- α-Ti₃AlC₂ (0001) on top of α-W (110), fit 2: r2SCAN+rVV10 interface separation energy 5.58 J/m^2, d_min (film–substrate) 2.75 Å, contact potential across the interface -0.120 eV
- hexagonal Nb₄AlC₃ (0001) on top of hexagonal MoS₂ (0001): r2SCAN+rVV10 d_min (film–substrate) 2.55 Å, interface dipole barrier -0.265 eV